First-principles data

DFT-r2SCAN gives trigonal CaTiPt2Ga2 intermetallic [P-3m1, #164] an imaginary part of the interband dielectric function at 3 eV of 11 and an imaginary part of the interband dielectric function at 5 eV of 6.8.
DFT-r2SCAN gives Mg5NiAg4 [P4/mmm] a λ_dip (reflectance) of 610 nm and a reflectivity at the dip of 66 %.
r2SCAN+rVV10 gives monoclinic C16H14ClNO [P2_1, #4] an electric field gradient (EFG) Vzz at oxygen nuclei of -23.5 ×10²¹ V/m², an EFG asymmetry parameter η at the O site of 0.85, an O NQCC (absolute value) of 14.5 MHz, a highest ν_NQR(O) of 3.94 MHz, an electric field gradient (EFG) Vzz at nitrogen nuclei of -13.7 ×10²¹ V/m² and an EFG asymmetry parameter η at the N site of 0.69.
r2SCAN+U predicts that tetragonal CoAs2O4 [P4_2/m, #84] has a calculated Eg of 3.00 eV.
DFT-r2SCAN predicts that orthorhombic Y2RhIn3 intermetallic [Pmm2, #25] has an unscreened plasma frequency of 3.91 eV, a vF,rms of 5.25 ×10⁵ m/s, a figure of merit ρ0λ of 18.5 ×10⁻¹⁶ Ω m², a lowest free-carrier plasma energy of 2.30 eV, a maximum plasma energy ħω_p of 5.53 eV and a product of resistivity and electron mean free path along the most favourable axis of 10.5 ×10⁻¹⁶ Ω m².
DFT-r2SCAN predicts that PbPu2O6 [C2/m] has an electron m* (∥ b) of 37 m_0.
DFT-r2SCAN gives hexagonal YZnIn intermetallic [P-6m2, #187] a calculated Eg of 0.00 eV.
DFT-r2SCAN gives hexagonal Y6ZnSn2 intermetallic [P-62m, #189] an unscreened plasma frequency of 2.10 eV, a vF,rms of 3.05 ×10⁵ m/s, a figure of merit ρ0λ of 35.8 ×10⁻¹⁶ Ω m², a lowest free-carrier plasma energy of 1.28 eV, a maximum plasma energy ħω_p of 3.16 eV and a product of resistivity and electron mean free path along the most favourable axis of 16.2 ×10⁻¹⁶ Ω m².
DFT-r2SCAN predicts that tetragonal Mg2Pd2In intermetallic [P4/mbm, #127] has a ħω_p (intraband, unscreened) of 6.47 eV, a minimum Drude plasma frequency over polarization directions of 6.29 eV, a lowest plasmon energy of 10.85 eV, a plasmonic quality factor −ε1/ε2 at 633 nm of 1.4, a solar absorptance of an opaque sample of 23 % and a daylight transmittance of a 10 nm film of 35 %.
DFT-r2SCAN predicts that monoclinic cesium tin tungsten oxide (Cs2SnW3O12) [C2, #5] has a mean Bader effective charge QB of Cs of 0.92 e, a mean Bader effective charge QB of Sn of 2.66 e, a mean Bader effective charge QB of W of 3.14 e and a mean Bader effective charge QB of O of -1.16 e.
DFT-r2SCAN predicts that orthorhombic VFe4Ni3 intermetallic [Immm, #71] has a width of the hyperbolic frequency range of 0.00 eV and a mean ε2 over 800–2500 nm (interband only, no Drude term) of 44.
DFT-r2SCAN predicts that orthorhombic MnCo5Ga6 intermetallic [Immm, #71] has a shortest Co–Ga distance of 2.44 Å and a shortest Mn–Ga distance of 2.56 Å.